{"compound": "Bi3YO6", "space_group": "R-3", "method": "a photodiode's simulation (drift-diffusion, with HSE06's gap and carriers and r2SCAN's spectrum)", "remark": "for evenly absorbed light, since the calculation absorbs none", "saturation current density J_sat [A/cm²]": 811.8}